Simulation summary

[DFT-LDA] trigonal Te (P3_121), under uniaxial strain of +2.4% in the [1-100] direction, other dimensions fixed: E_strained − E_unstrained = 3.106 meV atom⁻¹, uniaxial stress σ (positive in tension) = 1.225 GPa
[GGA-PBE] TlVC2 (R3m): lowest zone-center optical phonon frequency (negative if imaginary) = 104.1 1/cm
[GGA-PBE] HfWVC3 (P3m1): unit-cell edge length a = 3.125 Å, unit-cell parameter c = 7.543 Å, ρ = 11.70 g/cm3, average nearest-neighbor distance ⟨dNN⟩ = 2.172 Å
[LAK] NbPCl (R3m): density of states within about 0.2 eV of the Fermi energy = 0.784 states/eV per atom, ⟨vF⟩ = 2.797 10⁵ m/s
[DFT-LDA] Li2CuBi (Fm-3m): average volume per atom = 15.7 A^3/atom
[GGA-PBE] V2H (C2/m), +3% biaxial strain in the (001) plane: average volume per atom = 10.0 A^3/atom
[PBE+U] CsNiHfF7 (Cmcm): largest local magnetic moment (spin contribution) = 1.860 Bohr magnetons
[GGA-PBE] InB2N3 (P3m1), -3.6% strain applied along the [0001] axis: harmonic mean of the directional hole effective masses = 1.130 m_e